{"compound": "Si(100)-(2×1), with one H on each dimer atom, after adding 5.1 HF per nm²", "system": "one impact of a neutral 25 eV Ar atom, incident along the normal, on a line that passes 1.55 Å from F 0.4 Å above the top and 1.44 Å from Si 0.5 Å below the top, slab at 0 K", "method": "r2SCAN molecular dynamics", "remark": "not checked against measurements; a longer run might end differently; one trajectory, not a mean", "number of slab bonds broken and not re-formed between the remaining atoms after relaxation": 0.00, "count of newly formed bonds among the remaining slab atoms after relaxation": 0.00}
{"compound": "free-standing single-layer hexagonal BN", "system": "one impact of a neutral 25 eV H atom, incident along the normal, aimed at a point 0.1 Å from the highest B atom, on a line that passes 0.10 Å from B at the top and 1.38 Å from N at the top, slab at 0 K", "method": "r2SCAN molecular dynamics", "remark": "not checked against measurements; one trajectory, not a mean", "final number of broken substrate bonds": 0.00}
{"compound": "reconstructed β-Si3N4(0001) surface, free of adsorbates", "system": "one impact of a neutral 25 eV Ar atom, incident along the normal, on a line that passes 1.78 Å from N 0.8 Å below the top and 0.46 Å from Si 1.9 Å below the top, slab at 0 K", "method": "r2SCAN molecular dynamics", "remark": "not checked against measurements; one trajectory, not a mean", "final number of broken substrate bonds": 0.00}